Computed values

formula, symmetry, theory, remark, E_form [eV per atom]
cesium hafnium chloride, Fm-3m, r²SCAN, -, -2.3
lithium bismuth sulfide (LiBiS), P21/m, rSCAN, doubtful: it includes the strain energy of another functional's geometry, -0.8
Ca-Ag-Y-Zn compound CaAgYZn, P4mm, r²SCAN, -, -0.3
Cs2SeI4, I4/mmm, LDA, -, -1.2
V2Nb2CN3, Pmm2, PET-OMat-S (machine-learned potential), -, -0.9
Y-Sc-Zn compound YScZn2, P4/mmm, r2SCAN+D3(BJ), -, -0.4
magnesium silver platinum antimonide (Mg4Ag3PtSb4), P-43m, GGA-PBEsol, -, -0.4
Ni5Al2, R-3m, r²SCAN, -, -0.4